First-principles data

[rev-vdW-DF2] Br in place of one Si atom in the top plane of the Co/Si-terminated CoSi2(110) surface, Br relaxes off the site: height of Br above the clean surface's top atoms = 1.29 Å, displacement of Br from the lattice site = 1.33 Å, distance from Br to the nearest Co = 2.50 Å, distance from Br to the nearest Si = 3.02 Å, Bader charge of Br = -0.41 e, largest displacement of a host atom = 0.17 Å